YTiPt$_6$ (space group P4/mmm)
functional: HISS
volume per atom: 15.8 Å^3/atom

Cr3Si-type Nb$_3$Si, +1.6% uniaxial deformation along [001]
functional: AM05
electronic density of states near the Fermi level (within about 0.2 eV): 1.266 states/eV per atom

TiCo$_5$ (space group F$\bar{4}$3m)
functional: optB86b-vdW
remark: doubtful
formation enthalpy: -0.11 eV per atom

Bi$_2$GeO$_5$ (space group Cmc2$_1$), -2% equibiaxial strain in (100)
functional: r2SCAN
energy difference ΔE with respect to the unstrained lattice: 4.784 meV/atom
avg. in-plane stress (+ = tension): -2.399 GPa

K$_5$BiO$_5$ (space group C2/m)
functional: PBEsol
volume per atom: 18.8 Å^3/atom

TaWNb$_2$Si$_4$As$_4$ (space group I4mm), in the TaWNb$_2$Si$_4$P$_4$ lattice
functional: r2SCAN
electronic density of states near the Fermi level (within about 0.4 eV): 0.235 states/eV per atom
G$_{VRH}$: 137.8 GPa
Young's modulus E in the Hill approximation: 343.7 GPa
c$_{11}$: 454.6 GPa
c$_{12}$: 77.39 GPa
c$_{13}$: 131.3 GPa

CsInBr$_3$ (space group R$\bar{3}$)
functional: r2SCAN
volume per atom: 38.2 Å^3/atom

Ga$_2$SiSe (space group I$\bar{4}$2d), +4.5% [100]/[001] shear strain
functional: r²SCAN+D3(BJ)
threshold energy for strong absorption (10 per micrometer): 2.022 eV
reflectance at 589 nm: 40.99 %
refractive index n (λ = 589 nm): 4.450
optical extinction coefficient at a wavelength of 589 nm: 0.682
refractive index n (λ = 193 nm): 1.313
optical extinction coefficient at a wavelength of 193 nm: 2.559